Computed values

AgInLi<sub>2</sub> [F-43m], after r2SCAN structural relaxation; DFT-PBEsol; ballistic conductance per unit area across the (001) plane: 0.773 ×10¹⁵ S/m²; ballistic conductance per unit area across the (110) plane: 0.751 ×10¹⁵ S/m²; ballistic conductance per unit area across the (111) plane: 0.773 ×10¹⁵ S/m²
Ba<sub>5</sub>Ga<sub>5</sub>Pb [P-6m2], after r2SCAN structural relaxation; DFT (r2SCAN); ballistic conductance per unit area across the (0001) plane: 0.157 ×10¹⁵ S/m²; ballistic conductance per unit area across the (10-10) plane: 0.194 ×10¹⁵ S/m²; ballistic conductance per unit area across the (11-20) plane: 0.206 ×10¹⁵ S/m²; ballistic conductance per unit area across the (10-11) plane: 0.203 ×10¹⁵ S/m²